First-principles data

With SevenNet-0 (machine-learned potential), we obtain for LaMn2AlGaC (P4mm) a formation energy of -0.4 eV per atom.